Q: What does HSE06-D3(BJ)//r2SCAN+rVV10 with a CCSD(T) cluster correction give for the etch step (*O)3TiF + HCl(g) → (*O)2TiClF···*OH (HCl adding across the Ti-O back bond; Ti in place of the reacting Si atom) on hydroxylated (101) face of α-cristobalite (SiO2) bearing 4.9 Q³ silanols per nm² (periodic slab with a lateral area of 1.63 nm²) (remark: not checked against measurements)?
A: The binding energy of the reactant to the surface (negative if bound) is -0.48 eV and the ΔE (separated reactants → product) is -0.29 eV.

Q: What does rev-vdW-DF2 give for the band of the rock of CH3 bonded to C (mixed with the rock of CH3 bonded to N; the highest in wavenumber of 4 such; 3 modes per cell) at the reacting site after the step Ge-H* + Hf(NEtMe)4 → Ge-Hf(NEtMe)3* + HNEtMe on H-passivated Ge(100)-2×1 surface made up of H–Ge–Ge–H dimers (lateral cell size 1.3 nm²) (remark: the product may have lower forms)?
A: The intensity-weighted centroid of the harmonic frequencies is 1049 cm-1.